Relaxed structures from a DFT study of C on Al's site next to Zn on Al's site in Al2O3 (R-3c)

They can include metastable forms and reference structures, such as a clean host or a free molecule. Learned potentials proposed many of the starting structures, and made any amorphous part.

A periodic cell (Al74CO114Zn, charge +1, net moment 1 μB), relaxed in HSE06:
190
Lattice="4.7529 10.9763 -4.3267 7.1293 -9.6043 -4.3267 -11.8822 -1.372 -4.3267" pbc="T T T"
O -0.72 -1.473 -11.922
O 1.655 0.112 -11.891
O -0.931 1.37 -11.891
Al -0.007 -0.002 -11.052
Al -0.008 -2.742 -10.578
Al -2.386 1.373 -10.563
Al 2.374 1.37 -10.543
O 5.493 1.253 -9.756
O -1.628 -5.336 -9.696
O -3.828 -4.114 -9.721
O 0.92 -4.109 -9.732
O 3.094 -2.858 -9.746
O -1.657 -2.839 -9.734
O -4.052 -1.266 -9.728
O 0.717 -1.262 -9.748
O 5.492 -1.26 -9.743
O -1.468 -0.004 -9.743
O 3.303 -0.008 -9.749
O -4.047 1.254 -9.732
O 0.72 1.261 -9.74
O -1.655 2.859 -9.749
O 3.103 2.864 -9.739
O -3.827 4.116 -9.736
O 0.922 4.122 -9.736
O -1.644 5.374 -9.741
Al -4.741 -5.501 -8.902
Al 0.015 -5.462 -8.861
Al -2.391 -1.361 -8.898
Al 2.37 -1.372 -8.907
Al 7.132 -1.387 -8.899
Al -0.005 2.747 -8.897
Al 4.744 2.715 -8.921
Al -4.764 2.754 -8.893
Al -2.36 6.832 -8.865
Al -4.755 -8.243 -8.377
Al -2.375 -4.102 -8.403
Al 2.383 -4.112 -8.413
Al -4.79 0.006 -8.41
Al -0.008 0.004 -8.417
Al 4.75 -0.013 -8.413
Al 9.502 -0.004 -8.417
Al -2.383 4.108 -8.419
Al 2.37 4.115 -8.4
Al -4.737 8.236 -8.378
O -0.918 -9.598 -7.561
O -3.106 -8.345 -7.556
O -5.473 -6.747 -7.581
O -0.727 -6.734 -7.552
O -3.296 -5.491 -7.577
O 1.457 -5.48 -7.558
O -5.479 -4.222 -7.571
O -0.729 -4.212 -7.552
O 4.033 -4.245 -7.57
O -3.12 -2.623 -7.574
O 1.645 -2.639 -7.568
O 6.414 -2.646 -7.574
O -0.932 -1.361 -7.568
O 3.845 -1.416 -7.618
O 8.589 -1.373 -7.574
O -5.773 -1.331 -7.564
O -3.136 -0.114 -7.579
O 1.643 -0.138 -7.612
O 6.402 -0.122 -7.567
O -5.526 1.48 -7.563
O -0.773 1.489 -7.619
O 4.046 1.481 -7.622
O 8.778 1.478 -7.568
O -3.323 2.74 -7.579
O 1.464 2.745 -7.572
O 6.238 2.732 -7.582
O -5.489 4.008 -7.566
O -0.743 4.004 -7.592
O 8.77 4.006 -7.571
O -7.86 5.615 -7.567
O -3.105 5.596 -7.575
O 1.662 5.607 -7.557
O -5.672 6.871 -7.58
O -0.91 6.855 -7.564
O -3.091 8.119 -7.569
O 4.027 4.01 -7.549
Al 4.763 -2.759 -6.751
Al -7.122 -6.862 -6.73
Al -2.376 -6.852 -6.715
Al 2.374 -6.862 -6.729
Al -4.754 -2.746 -6.736
Al -0.002 -2.728 -6.73
Al 9.502 -2.732 -6.725
Al 2.343 1.301 -6.672
Al 7.151 1.345 -6.733
Al -2.399 1.371 -6.75
Al -7.119 1.464 -6.65
Al -4.757 5.493 -6.731
Al -0.005 5.474 -6.72
Al 4.763 5.535 -6.725
Al -2.367 9.602 -6.723
Al 2.384 -9.61 -6.253
Al 4.741 -5.489 -6.252
Al -2.391 -1.369 -6.26
Al 2.393 -1.388 -6.28
Al 7.133 -1.389 -6.258
Al -0.028 2.732 -6.276
Al 4.861 2.745 -6.33
Al 2.386 6.887 -6.258
Al -4.746 -5.483 -6.246
Al 0.004 -5.472 -6.229
Al -7.084 -1.445 -6.182
Al -9.453 2.833 -6.209
Al -4.75 2.76 -6.244
Al -2.377 6.86 -6.234
Al 7.151 6.857 -6.248
O 3.192 2.633 -5.596
O 3.166 0.059 -5.544
O 0.847 1.363 -5.534
O 3.098 -8.12 -5.412
O 0.915 -6.861 -5.397
O 5.663 -6.867 -5.395
O -1.642 -5.594 -5.396
O 3.101 -5.6 -5.406
O 7.881 -5.647 -5.435
O -8.754 -3.997 -5.4
O -4.008 -4 -5.408
O 0.737 -3.978 -5.404
O 5.494 -4.023 -5.411
O -6.19 -2.78 -5.395
O 3.316 -2.754 -5.413
O -1.448 -2.711 -5.405
O -8.742 -1.471 -5.39
O -4.049 -1.48 -5.428
O 5.494 -1.515 -5.416
O 0.754 -1.442 -5.384
O -6.447 0.113 -5.445
O -1.685 0.116 -5.419
O -8.6 1.4 -5.373
O -3.86 1.369 -5.414
O 5.633 1.371 -5.379
O -6.389 2.643 -5.365
O -1.685 2.621 -5.419
O -4.029 4.231 -5.405
O 0.602 4.216 -5.418
O 5.489 4.235 -5.414
O -1.478 5.502 -5.396
O 3.394 5.621 -5.439
O 0.749 6.739 -5.397
O 5.531 6.786 -5.407
O 3.125 8.383 -5.431
O 0.921 9.597 -5.414
Al 4.697 -0.06 -4.67
Al -0.018 0.084 -4.678
Zn 2.387 4.152 -4.708
Al -2.353 -4.106 -4.566
Al 2.384 -4.106 -4.571
Al -4.767 0.001 -4.576
Al -2.374 4.114 -4.576
Al 4.768 8.24 -4.575
Al 4.726 -8.225 -4.543
Al -9.504 0.008 -4.503
Al 2.373 -6.848 -4.092
Al -4.739 -2.755 -4.081
Al 4.766 -2.759 -4.099
Al 0.026 -2.703 -4.093
Al -2.393 1.377 -4.101
Al 0.016 5.462 -4.079
Al 4.737 5.493 -4.081
Al -7.139 1.39 -4.042
O -0.899 -4.073 -3.27
O -3.088 -2.837 -3.253
O -5.482 -1.26 -3.269
O -3.293 -0.001 -3.253
O 1.653 -5.356 -3.25
O 3.84 -4.11 -3.242
O 1.678 -2.809 -3.249
O -0.64 -1.187 -3.24
O 4.031 -1.229 -3.246
O 1.722 0.241 -3.198
O -0.705 1.249 -3.246
O -5.483 1.255 -3.249
C 2.363 1.365 -3.212
O 3.658 1.376 -3.238
O 1.725 2.467 -3.151
O -3.106 2.848 -3.241
O -0.906 4.079 -3.236
O 3.853 4.139 -3.16
O 1.611 5.348 -3.149
Al -2.369 -1.36 -2.414
Al 2.445 -1.413 -2.347
Al -0.071 2.712 -2.341
Al -0.076 0.004 -1.86
O 0.953 -1.332 -1.119
O -1.684 -0.096 -1.074
O 0.71 1.45 -1.045

A periodic cell (Al74CO114Zn), relaxed in HSE06:
190
Lattice="4.7529 10.9763 -4.3267 7.1293 -9.6043 -4.3267 -11.8822 -1.372 -4.3267" pbc="T T T"
O -0.723 -1.479 -11.917
O 1.665 0.093 -11.863
O -0.935 1.368 -11.884
Al -0.007 0.007 -11.048
Al -0.007 -2.737 -10.577
Al -2.383 1.372 -10.564
Al 2.37 1.375 -10.539
O -1.617 -5.339 -9.716
O -3.819 -4.129 -9.748
O 0.918 -4.107 -9.735
O 3.093 -2.853 -9.748
O -1.657 -2.844 -9.738
O -4.049 -1.27 -9.731
O 0.718 -1.264 -9.74
O 5.489 -1.26 -9.743
O -1.467 -0.007 -9.741
O 3.305 -0.001 -9.739
O -4.044 1.252 -9.725
O 0.718 1.256 -9.735
O 5.488 1.259 -9.743
O -1.654 2.862 -9.734
O 3.105 2.863 -9.739
O -3.832 4.118 -9.728
O 0.921 4.122 -9.732
O -1.644 5.374 -9.732
Al -4.743 -5.5 -8.888
Al 0.019 -5.464 -8.862
Al -2.389 -1.358 -8.903
Al 2.37 -1.36 -8.892
Al 7.122 -1.38 -8.897
Al -4.762 2.748 -8.9
Al 0.006 2.742 -8.89
Al 4.747 2.738 -8.893
Al -2.364 6.834 -8.869
Al -4.759 -8.245 -8.465
Al -2.374 -4.102 -8.404
Al 2.373 -4.103 -8.41
Al -4.792 0 -8.418
Al 0.008 0.008 -8.4
Al 4.737 0.006 -8.397
Al 9.494 -0.001 -8.412
Al -2.378 4.106 -8.414
Al 2.377 4.1 -8.396
Al -4.739 8.233 -8.376
O -0.915 -9.601 -7.561
O -3.106 -8.352 -7.552
O -5.468 -6.745 -7.568
O -0.732 -6.737 -7.565
O -3.288 -5.472 -7.561
O 1.453 -5.482 -7.567
O -5.478 -4.221 -7.574
O -0.727 -4.213 -7.56
O 3.993 -4.224 -7.573
O -3.124 -2.627 -7.578
O 1.637 -2.634 -7.566
O 6.417 -2.635 -7.58
O -0.934 -1.367 -7.569
O 3.847 -1.413 -7.617
O 8.591 -1.388 -7.578
O -5.761 -1.34 -7.562
O -3.142 -0.118 -7.584
O 1.653 -0.123 -7.589
O 6.399 -0.116 -7.567
O -5.525 1.483 -7.568
O -0.78 1.488 -7.618
O 4.033 1.494 -7.591
O 8.764 1.474 -7.562
O -3.322 2.74 -7.574
O 1.439 2.744 -7.585
O 6.214 2.746 -7.565
O -5.49 4.009 -7.566
O -0.736 4.008 -7.564
O 4.054 4.041 -7.618
O -7.864 5.601 -7.575
O -3.105 5.595 -7.572
O 1.655 5.6 -7.559
O -5.678 6.862 -7.584
O -0.909 6.858 -7.57
O -3.092 8.113 -7.563
O 8.751 4 -7.541
Al -7.116 -6.868 -6.733
Al -2.385 -6.859 -6.717
Al 2.38 -6.859 -6.723
Al 4.755 -2.765 -6.75
Al -4.761 -2.749 -6.735
Al -0.003 -2.73 -6.723
Al 9.507 -2.749 -6.733
Al -2.396 1.365 -6.748
Al 7.12 1.368 -6.728
Al -7.12 1.451 -6.669
Al -4.754 5.494 -6.726
Al 0.001 5.481 -6.727
Al 4.758 5.498 -6.744
Al -2.372 9.603 -6.713
Al 2.373 1.372 -6.564
Al -2.4 -1.382 -6.269
Al 2.388 -1.369 -6.277
Al 7.133 -1.385 -6.26
Al -0.011 2.729 -6.271
Al 4.75 2.752 -6.282
Al 7.14 6.847 -6.252
Al 2.383 6.866 -6.255
Al 2.379 -9.61 -6.247
Al -4.747 -5.491 -6.247
Al -0.001 -5.481 -6.231
Al 4.768 -5.505 -6.241
Al -7.092 -1.437 -6.192
Al -9.475 2.814 -6.153
Al -4.747 2.758 -6.248
Al -2.376 6.862 -6.24
O 3.165 0.039 -5.52
O 0.821 1.345 -5.527
O 3.147 2.719 -5.532
O 3.092 -8.127 -5.403
O 0.924 -6.86 -5.414
O -1.649 -5.592 -5.408
O 3.101 -5.601 -5.407
O 7.924 -5.587 -5.359
O -8.765 -4.013 -5.394
O -4.017 -4.002 -5.406
O 0.731 -3.988 -5.399
O 5.49 -4.012 -5.406
O -6.196 -2.777 -5.396
O 3.308 -2.752 -5.411
O -1.456 -2.728 -5.405
O -8.734 -1.492 -5.369
O -4.052 -1.485 -5.425
O 0.743 -1.457 -5.379
O 5.498 -1.514 -5.416
O -6.436 0.115 -5.438
O -1.707 0.098 -5.444
O -8.593 1.389 -5.387
O -3.86 1.37 -5.414
O 5.64 1.371 -5.38
O -6.402 2.647 -5.391
O -1.672 2.626 -5.409
O -4.031 4.233 -5.409
O 0.741 4.189 -5.365
O 5.486 4.247 -5.416
O -1.451 5.495 -5.431
O 3.315 5.513 -5.408
O 0.745 6.734 -5.397
O 5.491 6.768 -5.413
O 3.113 8.355 -5.418
O 0.917 9.59 -5.412
O 5.615 -6.851 -5.328
Al 4.7 -0.055 -4.666
Al -0.049 0.059 -4.689
Al 2.455 4.076 -4.654
Al -2.364 -4.117 -4.57
Al 2.389 -4.112 -4.576
Al -4.766 -0.001 -4.57
Al -2.38 4.129 -4.567
Al 4.762 8.248 -4.58
Al 4.726 -8.219 -4.535
Al -9.511 -0.008 -4.494
Al 2.368 -6.855 -4.084
Al -4.743 -2.752 -4.083
Al 4.763 -2.762 -4.101
Al 0.021 -2.725 -4.082
Al -2.393 1.365 -4.096
Al 0.011 5.476 -4.093
Al 4.758 5.501 -4.095
Al -7.137 1.382 -4.047
O -5.489 -1.261 -3.262
O -3.305 -0.014 -3.253
O -0.741 1.116 -3.294
O -5.483 1.258 -3.252
O 1.866 2.463 -3.278
O -0.996 4.213 -3.281
O 1.654 -5.356 -3.248
O -0.913 -4.099 -3.248
O 3.84 -4.116 -3.239
O -3.094 -2.848 -3.249
O 1.676 -2.821 -3.242
O 4.038 -1.251 -3.236
O -0.648 -1.25 -3.224
O 1.779 0.244 -3.195
C 2.45 1.341 -3.245
O 3.756 1.312 -3.192
O -3.103 2.841 -3.239
O 3.821 4.115 -3.231
O 1.66 5.262 -3.226
Zn -0.033 2.742 -2.529
Al -2.364 -1.371 -2.413
Al 2.446 -1.417 -2.343
Al -0.082 0.033 -1.86
O 0.949 -1.338 -1.122
O -1.691 -0.111 -1.066
O 0.749 1.401 -1.002

A periodic cell (Al74CO114Zn, charge -1, net moment 1 μB), relaxed in HSE06:
190
Lattice="4.7529 10.9763 -4.3267 7.1293 -9.6043 -4.3267 -11.8822 -1.372 -4.3267" pbc="T T T"
O -0.737 -1.486 -11.906
O 1.651 0.121 -11.906
O -0.93 1.368 -11.91
Al 0.004 -0.007 -11.061
Al 0.015 -2.739 -10.567
Al -2.379 1.373 -10.584
Al 2.373 1.355 -10.561
O 0.906 -4.161 -9.789
O 3.099 -2.871 -9.756
O 0.715 -1.25 -9.76
O 5.526 -1.248 -9.791
O 3.31 0.006 -9.763
O 0.696 1.293 -9.788
O -1.659 -5.382 -9.742
O -3.842 -4.115 -9.734
O -1.651 -2.858 -9.737
O -4.024 -1.263 -9.731
O -1.47 0.002 -9.736
O -4.035 1.255 -9.737
O 5.484 1.271 -9.739
O -1.654 2.858 -9.739
O 3.099 2.854 -9.729
O -3.829 4.118 -9.727
O 0.918 4.118 -9.734
O -1.629 5.378 -9.718
Al -4.775 -5.475 -8.891
Al -0.003 -5.49 -8.902
Al -2.368 -1.376 -8.893
Al 7.13 -1.369 -8.901
Al -4.76 2.749 -8.902
Al -0.007 2.743 -8.901
Al 4.75 2.746 -8.889
Al -2.381 6.854 -8.886
Al 2.376 -1.372 -8.716
Al -4.758 -8.229 -8.403
Al -2.381 -4.122 -8.419
Al 2.368 -4.118 -8.438
Al -4.737 0.004 -8.415
Al 0.004 0.003 -8.445
Al 4.757 0.004 -8.449
Al 9.507 -0.001 -8.417
Al -2.381 4.118 -8.414
Al 2.367 4.114 -8.409
Al -4.754 8.228 -8.397
O 1.596 -2.71 -7.699
O 3.925 -1.36 -7.711
O 1.605 -0.031 -7.698
O -0.916 -9.596 -7.582
O -3.103 -8.334 -7.579
O -0.735 -6.756 -7.576
O -5.486 -6.738 -7.576
O -3.301 -5.49 -7.572
O 1.449 -5.504 -7.576
O -5.455 -4.215 -7.558
O -0.746 -4.243 -7.598
O -3.087 -2.631 -7.568
O 6.402 -2.624 -7.564
O -5.655 -1.365 -7.557
O -0.895 -1.369 -7.552
O 8.589 -1.373 -7.575
O -3.089 -0.113 -7.57
O 6.418 -0.106 -7.584
O -5.478 1.472 -7.568
O -0.734 1.493 -7.583
O 8.777 1.48 -7.573
O -3.297 2.738 -7.574
O 1.446 2.747 -7.567
O 6.196 2.731 -7.57
O -5.476 3.991 -7.575
O -0.732 4.006 -7.569
O 4.005 3.983 -7.556
O 8.777 4 -7.567
O -7.868 5.595 -7.578
O -3.1 5.595 -7.572
O 1.641 5.599 -7.57
O -5.681 6.856 -7.578
O -0.915 6.856 -7.573
O -3.098 8.12 -7.581
O 4.001 -4.204 -7.535
O 4.013 1.459 -7.547
Al 0.081 -2.765 -6.809
Al 4.689 -2.631 -6.779
Al 2.322 1.287 -6.791
Al -7.135 -6.853 -6.721
Al -2.379 -6.865 -6.729
Al 2.389 -6.871 -6.731
Al -4.725 -2.732 -6.713
Al 9.508 -2.742 -6.734
Al -7.128 1.369 -6.73
Al -2.365 1.378 -6.739
Al 7.128 1.368 -6.74
Al -4.751 5.494 -6.731
Al -0.007 5.489 -6.729
Al 4.754 5.456 -6.707
Al -2.387 9.604 -6.733
Al 2.378 -9.616 -6.252
Al -0.01 -5.485 -6.26
Al 4.745 -5.466 -6.256
Al -2.342 -1.366 -6.25
Al 7.126 -1.371 -6.259
Al -4.749 2.741 -6.256
Al 0.006 2.743 -6.26
Al 4.732 2.712 -6.25
Al 7.117 6.857 -6.306
Al -4.744 -5.484 -6.241
Al -7.123 -1.38 -6.216
Al -9.515 2.751 -6.247
Al 2.375 6.849 -6.249
Al -2.392 6.872 -6.235
O 3.099 -8.16 -5.409
O 0.91 -6.854 -5.403
O 5.675 -6.849 -5.41
O 3.152 -5.723 -5.443
O -1.658 -5.6 -5.41
O 7.839 -5.579 -5.409
O -8.783 -4 -5.392
O -4.002 -3.996 -5.408
O 0.605 -3.96 -5.449
O 5.39 -3.946 -5.386
O -6.19 -2.746 -5.396
O -1.407 -2.677 -5.383
O 3.173 -2.411 -5.408
O -8.773 -1.476 -5.398
O -4.006 -1.48 -5.41
O 5.486 -1.471 -5.392
O 1.032 -1.396 -5.354
O -6.398 0.11 -5.411
O -1.609 0.115 -5.408
O 5.657 1.347 -5.402
O -8.589 1.37 -5.419
O -3.819 1.362 -5.418
O 0.928 1.366 -5.397
O 3.093 2.549 -5.389
O -6.403 2.621 -5.413
O -1.638 2.635 -5.411
O -4.02 4.214 -5.408
O 0.726 4.221 -5.403
O 5.452 4.189 -5.38
O -1.457 5.492 -5.398
O 3.285 5.466 -5.407
O 0.731 6.745 -5.406
O 5.469 6.727 -5.388
O 3.113 8.341 -5.422
O 0.934 9.597 -5.418
O 3.019 -0.087 -5.345
C 2.401 -1.323 -5.149
Zn 2.381 -4.125 -4.712
Al 4.741 -8.225 -4.571
Al -2.355 -4.101 -4.572
Al -9.505 0.006 -4.553
Al -4.743 -0.003 -4.568
Al -2.38 4.118 -4.565
Al 2.371 4.105 -4.569
Al 4.758 8.224 -4.563
Al 0.011 0.036 -4.521
Al 4.799 -0.017 -4.517
Al 2.367 -6.842 -4.079
Al -4.749 -2.748 -4.076
Al -7.125 1.373 -4.086
Al -2.373 1.376 -4.095
Al -0.007 5.501 -4.08
Al 4.752 5.485 -4.079
Al 0.013 -2.803 -4.042
Al 4.777 -2.744 -4.02
Al 2.355 1.409 -4.044
O -5.475 -1.253 -3.255
O -0.699 -1.253 -3.264
O -3.283 -0.004 -3.257
O 4.022 1.247 -3.254
O -5.472 1.258 -3.254
O -3.095 2.852 -3.273
O 1.629 -5.445 -3.163
O -0.932 -4.144 -3.232
O 3.879 -4.079 -3.179
O -3.093 -2.855 -3.248
O 4.063 -1.259 -3.194
O 1.454 0.052 -3.187
O -0.73 1.273 -3.236
O 1.63 2.873 -3.232
O -0.929 4.135 -3.232
O 3.821 4.104 -3.247
O 1.644 5.379 -3.245
O 1.582 -2.823 -3.135
Al -2.361 -1.371 -2.411
Al 2.37 -1.372 -2.373
Al -0.02 2.759 -2.385
Al 0.006 0.012 -1.891
O -1.648 -0.109 -1.089
O 0.725 1.504 -1.069
O 0.914 -1.348 -1.048

A periodic cell (Al74CO114Zn, charge +1, net moment 1 μB), relaxed in DD-r2SCAN (32.2% exact exchange):
190
Lattice="4.7188 10.8976 -4.2966 7.0782 -9.5354 -4.2966 -11.797 -1.3622 -4.2966" pbc="T T T"
O -0.715 -1.463 -11.839
O 1.643 0.109 -11.809
O -0.922 1.359 -11.809
Al -0.005 -0.004 -10.974
Al -0.007 -2.724 -10.505
Al -2.367 1.362 -10.49
Al 2.358 1.359 -10.47
O -3.801 -4.085 -9.652
O 0.913 -4.081 -9.664
O -1.644 -2.819 -9.666
O 3.073 -2.838 -9.678
O -4.022 -1.258 -9.659
O 0.713 -1.255 -9.681
O 5.453 -1.252 -9.675
O -1.457 -0.005 -9.675
O 3.278 -0.009 -9.68
O -4.017 1.244 -9.664
O 5.454 1.245 -9.686
O 0.716 1.252 -9.671
O -1.641 2.836 -9.68
O 3.082 2.841 -9.671
O -3.799 4.085 -9.668
O 0.917 4.09 -9.666
O -1.631 5.335 -9.672
O -1.615 -5.3 -9.628
Al 4.711 2.699 -8.857
Al -4.706 -5.462 -8.838
Al 0.016 -5.424 -8.798
Al -2.373 -1.352 -8.834
Al 2.353 -1.365 -8.844
Al 7.081 -1.377 -8.835
Al -4.728 2.733 -8.829
Al -0.002 2.726 -8.832
Al -2.342 6.782 -8.802
Al 2.367 -4.085 -8.355
Al -4.755 0.004 -8.353
Al -0.008 0.002 -8.36
Al 4.716 -0.013 -8.355
Al 9.435 -0.006 -8.358
Al -2.364 4.077 -8.36
Al -4.72 -8.184 -8.32
Al -2.358 -4.074 -8.344
Al 2.358 4.083 -8.34
Al -4.703 8.175 -8.322
O 3.818 -1.407 -7.565
O 1.63 -0.14 -7.559
O -0.764 1.476 -7.564
O 4.015 1.469 -7.563
O -0.91 -9.531 -7.508
O -3.083 -8.285 -7.504
O -5.433 -6.701 -7.527
O -0.722 -6.688 -7.5
O -3.271 -5.453 -7.524
O 1.449 -5.442 -7.506
O -5.44 -4.192 -7.518
O -0.724 -4.183 -7.499
O 4.004 -4.215 -7.517
O -3.097 -2.605 -7.52
O 1.634 -2.623 -7.515
O 6.367 -2.628 -7.521
O -0.924 -1.353 -7.515
O 8.528 -1.364 -7.52
O -5.73 -1.322 -7.51
O -3.113 -0.113 -7.525
O 6.355 -0.12 -7.514
O -5.486 1.467 -7.511
O 8.716 1.465 -7.515
O -3.297 2.719 -7.526
O 1.46 2.723 -7.513
O 6.197 2.71 -7.53
O -5.449 3.978 -7.513
O -0.735 3.974 -7.539
O 4.003 3.978 -7.498
O 8.709 3.976 -7.518
O -7.804 5.572 -7.515
O -3.083 5.554 -7.522
O 1.651 5.564 -7.504
O -5.63 6.82 -7.527
O -0.902 6.804 -7.511
O -3.069 8.06 -7.516
Al -7.07 -6.814 -6.682
Al -2.358 -6.804 -6.666
Al 2.358 -6.815 -6.682
Al -4.719 -2.727 -6.687
Al -0.001 -2.71 -6.682
Al 4.729 -2.74 -6.702
Al 9.434 -2.713 -6.676
Al 7.101 1.334 -6.685
Al -2.379 1.36 -6.701
Al -0.003 5.433 -6.671
Al -4.722 5.451 -6.683
Al 4.728 5.491 -6.679
Al -2.349 9.532 -6.675
Al 2.325 1.282 -6.626
Al -7.068 1.451 -6.605
Al 4.832 2.727 -6.29
Al 2.367 -9.542 -6.21
Al 4.708 -5.451 -6.209
Al -4.711 -5.445 -6.202
Al 0.005 -5.435 -6.186
Al -2.373 -1.36 -6.216
Al 2.376 -1.382 -6.235
Al 7.082 -1.38 -6.214
Al -4.715 2.738 -6.201
Al -0.024 2.712 -6.23
Al -9.386 2.812 -6.163
Al -2.359 6.81 -6.192
Al 2.371 6.835 -6.214
Al 7.1 6.806 -6.205
Al -7.032 -1.437 -6.139
O 3.14 0.053 -5.503
O 0.842 1.351 -5.491
O 3.168 2.616 -5.546
O 3.078 -8.063 -5.374
O 0.911 -6.813 -5.362
O 5.624 -6.82 -5.357
O -1.629 -5.555 -5.359
O 3.081 -5.561 -5.368
O 7.825 -5.607 -5.395
O -8.69 -3.97 -5.363
O -3.978 -3.974 -5.37
O 0.733 -3.953 -5.366
O 5.456 -3.996 -5.373
O -6.146 -2.762 -5.357
O -1.438 -2.694 -5.366
O 3.292 -2.737 -5.375
O -8.68 -1.459 -5.355
O -4.019 -1.47 -5.389
O 5.455 -1.504 -5.377
O -6.4 0.11 -5.407
O -1.67 0.113 -5.38
O -3.831 1.357 -5.376
O -1.671 2.601 -5.381
O -3.999 4.198 -5.367
O 0.599 4.185 -5.379
O 5.452 4.202 -5.376
O -1.468 5.462 -5.358
O 3.369 5.575 -5.402
O 0.745 6.69 -5.358
O 5.492 6.736 -5.37
O 3.104 8.32 -5.392
O 0.914 9.527 -5.375
O 0.749 -1.434 -5.348
O -8.539 1.386 -5.339
O 5.591 1.362 -5.342
O -6.343 2.622 -5.329
Zn 2.363 4.129 -4.655
Al 4.662 -0.059 -4.636
Al -0.015 0.08 -4.641
Al 4.694 -8.167 -4.511
Al -2.336 -4.078 -4.533
Al 2.368 -4.079 -4.538
Al -9.435 0.006 -4.471
Al -4.732 -0.001 -4.542
Al -2.357 4.083 -4.544
Al 4.734 8.179 -4.542
Al 2.358 -6.8 -4.065
Al -4.704 -2.736 -4.052
Al 0.026 -2.686 -4.065
Al 4.732 -2.739 -4.071
Al -2.374 1.365 -4.073
Al 0.014 5.423 -4.051
Al 4.704 5.453 -4.056
Al -7.086 1.378 -4.016
O 1.643 -5.321 -3.227
O 3.814 -4.081 -3.219
O -0.892 -4.046 -3.247
O -3.065 -2.818 -3.229
O 1.666 -2.79 -3.226
O -5.443 -1.253 -3.245
O -0.634 -1.182 -3.216
O 4.001 -1.221 -3.223
O -3.268 -0.003 -3.23
O 1.707 0.238 -3.179
O -5.443 1.245 -3.227
O -0.699 1.24 -3.222
C 2.344 1.355 -3.199
O 3.632 1.367 -3.226
O -3.083 2.825 -3.218
O -0.899 4.049 -3.213
O 1.712 2.452 -3.137
O 3.825 4.107 -3.14
O 1.597 5.311 -3.122
Al -2.351 -1.353 -2.396
Al 2.427 -1.404 -2.331
Al -0.068 2.693 -2.325
Al -0.074 0.003 -1.848
O 0.946 -1.323 -1.11
O -1.67 -0.096 -1.066
O 0.709 1.439 -1.04
